DFT results

HSE06+D3(BJ) gives HfSn2S3Se3 (P3m1) a formation enthalpy of -0.91 eV/atom.

PET-OMat-S (machine-learned potential) gives ordered In0.25Al0.5Ga0.25P0.25Sb0.75 (Cm) a formation enthalpy of -0.17 eV/atom.

DFT-LDA predicts that Ag3InSnBi (R3) (remark: doubtful: it includes the strain energy of another functional's geometry) has a formation enthalpy of 0.10 eV/atom.

r2SCAN+SOC predicts that TiZnRhGa (I-4m2) has a formation enthalpy of -0.57 eV/atom.

DFT (r2SCAN) gives HfNiSi (P4/nmm) a formation enthalpy of -0.86 eV/atom.

DFT (r2SCAN) predicts that Li4Cl3Br (Pm-3m) has a formation enthalpy of -2.00 eV/atom.

hybrid DFT (HSE06) gives BaAgGe3 (I4mm) (remark: doubtful: it includes the strain energy of another functional's geometry) a formation enthalpy of -0.32 eV/atom.

SevenNet-l3i5 (machine-learned potential) predicts that BiNbO4 (Cmc21) has a formation enthalpy of -2.04 eV/atom.

SevenNet-l3i5 (machine-learned potential) gives ThCr2Si2-type BaRh2As2 a formation enthalpy of -0.84 eV/atom.

MACE-MPA-0 (machine-learned potential) gives CsGaTe2 (C2/c) a formation enthalpy of -0.76 eV/atom.

DFT (PBEsol) predicts that ZrIr2As2 (I4/mmm) has a formation enthalpy of -0.26 eV/atom.

DFT (r2SCAN) predicts that AlRhF6 (R-3) has a formation enthalpy of -2.80 eV/atom.

WC gives CsKPdI4 (Pmmm) (remark: doubtful: it includes the strain energy of another functional's geometry) a formation enthalpy of -1.12 eV/atom.

DFT (r2SCAN) gives Nb2TiC3 (Immm) a formation enthalpy of -0.84 eV/atom.

DFT (r2SCAN) predicts that In4AlSb2P3 (Cm) has a formation enthalpy of -0.33 eV/atom.

optPBE-vdW gives AgZn2GaTe4 (I-42m) a formation enthalpy of -0.36 eV/atom.

DFT (PBEsol) gives Cu3Sn4 (C2/m) a formation enthalpy of -0.03 eV/atom.

DFT (r2SCAN) gives HgAl2 (Fm-3m) a formation enthalpy of 0.13 eV/atom.

DFT (PBEsol) gives ordered AlP0.25As0.5Sb0.25 (I-4) a formation enthalpy of -0.37 eV/atom.

mBEEF predicts that Zr2PtSi2 (Immm) (remark: doubtful: it includes the strain energy of another functional's geometry) has a formation enthalpy of -1.09 eV/atom.

hybrid DFT (HSE06) gives LaPdAu2 (R3m) a formation enthalpy of -0.74 eV/atom.

MACE-MPA-0 (machine-learned potential) gives In3AlBi4 (Pm) a formation enthalpy of 0.03 eV/atom.

DFT (PBEsol) predicts that MgZn2Se3 (P-4m2) has a formation enthalpy of -0.84 eV/atom.

r2SCAN+SOC predicts that ordered Cs2NaP0.5As0.5 (P-6m2) has a formation enthalpy of -0.41 eV/atom.